[hybrid DFT (HSE06)] Ta5Fe (space group P4/mmm), (110) surface, 4.5 Å film (remark: doubtful: it includes the strain energy of another functional's geometry): surface energy = 2.69 J/m²
[DFT (r2SCAN)] Sc3Ru3Ge2Si (space group P-62m), (10-10) surface, 17.9 Å film: surface energy = 2.08 J/m²
[r2SCAN+rVV10] intermetallic Ni3AuInBi(11-20) surface (space group P3m1, #156), 6.6 Å thick film: surface energy = 1.09 J/m²
[DFT (PBEsol)] intermetallic Sr2CaAu(001) surface (space group Pnma, #62), 10.7 Å thick film: surface energy = 0.61 J/m²
[DFT-LDA] GaIn4Te3Se2(010) surface (space group R3m, #160), 4.2 Å thick film (remark: doubtful: it includes the strain energy of another functional's geometry): surface energy = 0.31 J/m²
[MEAM (force field)] CoPd2 (space group I4/mmm), (001) surface, 11.1 Å film: surface energy = 1.87 J/m²
[vdW-DF3-opt2] titanium molybdenum niobium carbide TiMo2NbC4 (space group C2/m, #12), (010) surface plane, 7.7 Å thick film (remark: doubtful: it includes the strain energy of another functional's geometry): surface energy = 3.34 J/m²
[DFT (PBEsol)] gamma-MnO2(001) surface (space group C2/m, #12), 19.6 Å thick film (remark: not the ground state): surface energy = 0.80 J/m²
[DFT (r2SCAN)] Ca2TeCl2 (space group P-3m1), (11-20) surface, 9.0 Å film: surface energy = 0.47 J/m²
[r2SCAN+D3(BJ)-ATM] VRb2F2Cl4(110) surface (space group C2/m, #12), 22.4 Å thick film: surface energy = 0.15 J/m²
[DFT (PBEsol)] Sb5Se5S2(100) surface (space group C2/m, #12), 6.6 Å thick film: surface energy = 0.36 J/m²
[optB86b-vdW] ScZnIn (space group P63mc), (11-20) surface, 8.9 Å film (remark: doubtful: it includes the strain energy of another functional's geometry): surface energy = 1.42 J/m²